Ni-vacancy diffusion along the (101) twin boundary in MnP-type NiSi by DFT (r2SCAN) (remark: not checked against measurements) → energy barrier to migration along [010] 0.61 eV, energy barrier to migration along [-101] 1.19 eV, minimum migration barrier over directions, relative to the bulk value -1.51 eV, migration barrier in the easiest direction minus the bulk's, plus the segregation energy -1.76 eV
diffusion of the interstitial H along the (101)[010] symmetric tilt grain boundary in θ-CuAl2 by RPBE (remark: not checked against measurements; a lower structure of the clean boundary exists) → energy barrier to migration along [010] 0.60 eV, energy barrier to migration along [-101] 0.60 eV, minimum migration barrier over directions, relative to the bulk value 0.48 eV, migration barrier in the easiest direction minus the bulk's, plus the segregation energy 0.42 eV
ruthenium monosilicide (RuSi) (No. 221), La diffusion via vacancies, occupying the Si lattice site, associated with a missing Si atom by RPBE on r²SCAN geometries (remark: not checked against measurements; activation energies built on it missed their lab check) → migration energy for three-dimensional diffusion 1.41 eV, highest saddle-point energy for solute jumps, relative to the most stable solute–vacancy pair 0.85 eV
diffusion of the pair of substitutional As and a vacancy on Si sites in bulk fluorite NiSi2 by DFT-PBEsol (remark: not checked against measurements) → diffusion barrier 1.34 eV
diffusion of the Ge interstitial or interstitialcy along the Σ5 (310)[001] symmetric tilt grain boundary in diamond-cubic Si, net charge 0 e by DFT-PBEsol (remark: not checked against measurements; a filled level lies in the conduction band, so the defect's own charge may not be the cell's) → energy barrier to migration along [001] 0.71 eV, minimum migration barrier over directions, relative to the bulk value 0.20 eV, migration barrier in the easiest direction minus the bulk's, plus the segregation energy -0.99 eV
Ni3Si (Pm-3m), W migration by the vacancy mechanism, on Ni's site, paired with a vacancy of Ni by RPBE on r²SCAN geometries (remark: not checked against measurements; an upper bound; activation energies built on it missed their lab check) → migration energy for three-dimensional diffusion 0.82 eV, highest saddle-point energy for solute jumps, relative to the most stable solute–vacancy pair 0.73 eV
niobium carbide (NbC) (No. 225), Bi diffusion via vacancies, occupying the Nb lattice site, associated with a missing Nb atom by optB86b-vdW on r²SCAN geometries (remark: not checked against measurements; an upper bound; activation energies built on it missed their lab check) → migration energy for three-dimensional diffusion 3.78 eV
ruthenium aluminide (RuAl) (No. 221), Ga diffusion via vacancies, occupying the Ru lattice site, associated with a missing Ru atom by DFT (r2SCAN) (remark: not checked against measurements; an upper bound; activation energies built on it missed their lab check) → migration energy for three-dimensional diffusion 2.45 eV, highest saddle-point energy for solute jumps, relative to the most stable solute–vacancy pair 2.25 eV
diffusion of the Al self-interstitial along the (10-14) twin boundary in corundum Al2O3, net charge +3 e by hybrid DFT (HSE06) (remark: the same calculation in r2SCAN missed its lab check; no finite-size charge correction; the two grains differ in potential) → energy barrier to migration along [-12-10] 2.38 eV, energy barrier to migration along [-2021] 2.02 eV, minimum migration barrier over directions, relative to the bulk value 0.62 eV
diffusion of the interstitial C in bulk CoSi2 by DFT-PBEsol (remark: the same calculation in r2SCAN missed its lab check; the defect's lowest form includes an antisite, and might come apart; some host atoms leave their sites in the lowest form) → diffusion barrier 1.54 eV
vacancy-mediated diffusion of substitutional Cl paired with a vacancy on the Al sublattice along the Σ3 (112)[1-10] symmetric tilt boundary of CsCl-type RhAl by RPBE (remark: not checked against measurements) → energy barrier to migration along [1-10] 2.53 eV, energy barrier to migration along [11-1] 3.16 eV, minimum migration barrier over directions, relative to the bulk value 0.53 eV, migration barrier in the easiest direction minus the bulk's, plus the segregation energy -0.52 eV
Ti2CN (No. 141), migration of the Ir interstitial, chemically ordered alloy by RPBE on r²SCAN geometries (remark: not checked against measurements) → activation energy for migration in the [100] direction 0.67 eV, migration energy for three-dimensional diffusion 1.09 eV, dissolution energy of Ir at the rate-limiting saddle point (reference: bulk iridium) 9.70 eV
diffusion of the pair of substitutional Mn and a vacancy on Ti sites along the (131) twin boundary in C54 TiSi2, a < b < c by DFT (r2SCAN) (remark: not checked against measurements; a lower path may exist) → energy barrier to migration along [10-1] 3.96 eV, migration activation energy in-plane, at right angles to [10-1] 4.52 eV, minimum migration barrier over directions, relative to the bulk value -0.07 eV, migration barrier in the easiest direction minus the bulk's, plus the segregation energy -1.35 eV
diffusion of the interstitial N along the coherent interface of C54 TiSi2(001) with O-terminated α-quartz SiO2(0001), 1 surface cells matched to 1, twisted by 0.1°, SiO2 under -2.9% and -3.4% strain, shortest axis taken as a and longest as c by DFT (r2SCAN) (remark: this method missed its lab check; an idealized interface) → energy barrier to migration along [110] 2.22 eV, migration activation energy in-plane, at right angles to [110] 2.15 eV, minimum migration barrier over directions, relative to the bulk value 1.22 eV, migration barrier in the easiest direction minus the bulk's, plus the segregation energy -1.20 eV
titanium carbide (TiC) (No. 225), Ca diffusion via vacancies, occupying the Ti lattice site, associated with a missing Ti atom by RPBE on r²SCAN geometries (remark: not checked against measurements; an upper bound; a lower path may be missing; activation energies built on it missed their lab check) → migration energy for three-dimensional diffusion 4.19 eV, highest saddle-point energy for solute jumps, relative to the most stable solute–vacancy pair 4.14 eV
NbB2 (P6/mmm), Ga migration by the interstitial mechanism by optB86b-vdW on r²SCAN geometries (remark: not checked against measurements) → migration energy for three-dimensional diffusion 3.71 eV, dissolution energy of Ga at the rate-limiting saddle point (reference: bulk gallium) 11.87 eV, energy of the true interstitial relative to the lowest-energy configuration, in which it occupies a host site 3.45 eV, interstitial migration energy Em along a path that never takes a substitutional site 0.26 eV
HfN (Fm-3m), Fe migration by the vacancy mechanism, on N's site, paired with a vacancy of N by optB86b-vdW on r²SCAN geometries (remark: not checked against measurements; activation energies built on it missed their lab check) → migration energy for three-dimensional diffusion 2.74 eV, highest saddle-point energy for solute jumps, relative to the most stable solute–vacancy pair 2.42 eV
diffusion of the interstitial N along the coincidence interface of RuAl(110) with Si-terminated 3C-SiC(111), 13:20 supercell match, relative rotation 16.1°, with the strain (0.8% and -1.3%) applied to SiC by RPBE (remark: the same calculation in r2SCAN missed its lab check; an idealized interface) → energy barrier to migration along [001] 2.05 eV, energy barrier to migration along [1-10] 2.05 eV, minimum migration barrier over directions, relative to the bulk value 0.41 eV, migration barrier in the easiest direction minus the bulk's, plus the segregation energy -0.87 eV
anatase titanium dioxide, migration of the Au interstitial, path: the lowest for long-range travel, charge +3 by DFT (r2SCAN) (remark: not checked against measurements) → activation energy for migration 1.78 eV, ΔVm (> 0 if the migration barrier rises under compression) 3.3 Å³, dE_m/dε for in-plane biaxial strain, (001) plane (ε > 0 in tension) 25 meV/%, lowest (signed) strain coefficient of the migration energy among orientations, under uniaxial tension along [100] -78 meV/%, highest change in migration barrier per unit tensile strain over all orientations, uniaxial stress along [100] 99 meV/%
ditungsten carbide (W2C) (No. 162), migration of the Sn interstitial by PBEsol on r²SCAN geometries (remark: not checked against measurements; a lower, disordered structure isn't counted) → barrier to migration parallel to the (001) plane 0.97 eV, migration energy for three-dimensional diffusion 2.53 eV, dissolution energy of Sn at the rate-limiting saddle point (reference: bulk tin) 8.97 eV
diffusion of the interstitial H along the coincidence interface of Si-terminated NiSi2(111) with N-terminated TiN(111), 7:12 supercell match, relative rotation 10.9°, with the strain (-2.8% and -2.8%) applied to TiN by DFT (r2SCAN) (remark: this method missed its lab check; an idealized interface) → energy barrier to migration along [-101] 0.82 eV, energy barrier to migration along [1-21] 0.82 eV, minimum migration barrier over directions, relative to the bulk value 0.54 eV, migration barrier in the easiest direction minus the bulk's, plus the segregation energy -1.23 eV
AlMo3 (No. 223), Li diffusion via vacancies, occupying the Mo lattice site, associated with a missing Mo atom by RPBE on r²SCAN geometries (remark: not checked against measurements; an upper bound; activation energies built on it missed their lab check) → activation energy for migration in the [010] direction 3.17 eV, upper bound on the migration barrier for three-dimensional diffusion 3.35 eV, highest saddle-point energy for solute jumps, relative to the most stable solute–vacancy pair 1.64 eV
AlIr (No. 221), vanadium diffusion via vacancies, occupying the Al lattice site, associated with a missing Al atom by optB86b-vdW on r²SCAN geometries (remark: not checked against measurements; activation energies built on it missed their lab check) → migration energy for three-dimensional diffusion 3.17 eV, highest saddle-point energy for solute jumps, relative to the most stable solute–vacancy pair 3.17 eV
titanium nitride (TiN) (No. 225), Os diffusion via vacancies, occupying the Ti lattice site, associated with a missing Ti atom by RPBE on r²SCAN geometries (remark: not checked against measurements; activation energies built on it missed their lab check) → migration energy for three-dimensional diffusion 3.27 eV, highest saddle-point energy for solute jumps, relative to the most stable solute–vacancy pair 3.20 eV